Calculated properties

rhombohedral AcCmN2 in R-3m | HSE06 | calculated spin-resolved band gap (one channel) 1.26 eV